DFT results

S₂SnTe₂Zr (P3̄m1, trigonal), neutral Te vacancy defect, 24-atom supercell, referenced to the pure elements by rev-vdW-DF2 -> defect formation enthalpy ΔHf 0.04 eV
Ag₃AuLa₄Si₄ (Imm2, orthorhombic) by r²SCAN -> bulk modulus 84 GPa
GaInTe₃ (C2, monoclinic) by MACE-MPA-0 (machine-learned potential) -> V/N 35.1 Å^3/atom
ullmannite-type IrSbSe(001) slab, 9.3 Å thick by HSE06 -> calculated lowest direct band-gap energy E_dir 0.927 eV
Mg₂S₄TeZn₃ (Cm, monoclinic), neutral interstitial Cu, 30-atom supercell, referenced to the pure elements by PBEsol -> defect formation enthalpy ΔHf 1.63 eV
La₂Mg (Cmcm, orthorhombic) by r²SCAN -> a-axis lattice constant 3.947 Å, lattice parameter b 17.92 Å, c lattice constant 5.752 Å, crystal density 4.932 g/cm^3, mean nearest-neighbor separation 3.431 Å, shortest nearest-neighbor distance 3.419 Å
Ru₃Te₆V (R3̄, rhombohedral) by HSE06 -> V/N 21.9 Å^3/atom
GdSi(010) slab (Pnma, orthorhombic), 5.8 Å thick by r²SCAN -> magnetic moment 3.73 μ_B/atom
Ca2AgN (Cmcm), (110) surface, 10.4 Å film by MS0 -> calculated bandgap energy 0.00 eV
Ba₂LaO₆Ta (C2/m, monoclinic), Sc at the La position, on 1 of 4 sublattice sites by RS-DDH -> calculated largest gap near EF 5.463 eV, calculated energy gap between occupied and unoccupied states 5.463 eV
wolframite-type O₄ScTa, Mo at the Ta position, on 1 of 4 sublattice sites by PBEsol -> energy of substitution 3.99 eV
P₂ScZr (P4/mmm, tetragonal), As at the P position (next to 2 Sc and 4 Zr), on 1 of 16 sublattice sites by r²SCAN -> energy of substitution 0.39 eV
GaRhRuZr(110) slab (F4̄3m, cubic), 8.8 Å thick by HSE06 -> density of states within about 0.2 eV of the Fermi energy 0.307 states/eV per atom
Bi₂Ni(110) slab (Pa3̄, cubic), 6.9 Å thick by MACE-MPA-0 (machine-learned potential) -> surface energy γ 0.38 J/m2
InLa₆Sn₂ (P6̄2m, hexagonal) by r2SCAN+D3(BJ)-ATM -> heat of formation -0.63 eV per atom
Ta6AlGe (Pm-3), neutral Al-on-Ge antisite, 32-atom cell by r²SCAN -> average outward relaxation of the first-neighbor shell around the defect 0.009 Å, maximum change in position of a host atom 0.012 Å
AsPdS (P2₁3, cubic), Br at the S position, on 1 of 8 sublattice sites by r2SCAN+SOC (remark: doubtful: it includes the strain energy of another functional's geometry) -> energy of substitution 0.75 eV
Mg5VRh6 (Cmmm), (010) surface, 19.4 Å film by vdW-DF-C09 -> density of states within about 0.2 eV of the Fermi energy 0.444 states/eV per atom
B₂Ca₃PdPt₆ (C2/m, monoclinic) by MS-B86bl -> density of states within about 0.4 eV of the Fermi energy 0.260 states/eV per atom
La₂O₆PtZn(010) slab (P2₁/c, monoclinic), 5.7 Å thick by HISS -> ionization potential 6.58 eV
GePtRh (F4̄3m, cubic) by MS-PBEl -> calculated bandgap energy 0.00 eV
AgCs₅O₂Te (P4/mmm, tetragonal) by PBEsol -> V/N 37.8 Å^3/atom
pyrite-type O₂Sn, Si at the O position, on 1 of 16 sublattice sites by DD-RSH-CAM (remark: doubtful) -> calculated largest gap near EF 1.750 eV; vs experiment: undoped O2Sn (rutile, P42/mnm): band gap 3.5 eV
ScTe (P4/nmm, tetragonal) by LDA -> density of states within about 0.2 eV of the Fermi energy 0.664 states/eV per atom, mean Fermi velocity ⟨vF⟩ 3.649 10⁵ m/s
C₂₄Mg₁₅Na (Cm, monoclinic) by r²SCAN -> a-axis lattice constant 10.60 Å, lattice parameter b 14.77 Å, c lattice constant 8.346 Å
CeClTe, (001)-cut slab, with a thickness of about 8 Å by TASK -> vacuum work function 4.94 eV
AgZn₄ (I4/mmm, tetragonal) by r2SCAN+D3(BJ)-ATM (remark: doubtful) -> density of states within about 0.4 eV of the Fermi energy 0.243 states/eV per atom
As₃PSn₂Zn₂ (P1, triclinic) by HLE16 -> calculated bandgap energy 0.58 eV
S₈Ta₃V₂ (C2/m, monoclinic) by r²SCAN -> average distance from V to its 6 nearest neighbors 2.475 Å, average distance from Ta to its 6 nearest neighbors 2.486 Å
Sc2TiAs3 (I4/mmm), (110) surface, 10.6 Å film by r²SCAN -> density of states within about 0.2 eV of the Fermi energy 0.393 states/eV per atom
Mo₇Nb (P4/mmm, tetragonal), vanadium at the Mo position (site 1 of 4), on 1 of 28 sublattice sites by HSE06 -> energy of substitution -0.39 eV
AgSSe₂SrY (Cmcm, orthorhombic) by r²SCAN -> calculated bandgap energy 1.84 eV